Computed values

Cs2BrClF2 (I4mm), neutral Cs vacancy (site 2 of 2), 30-atom cell by r²SCAN => net spin moment of the cell 1 μB, largest spin moment on one atom 0.068 μB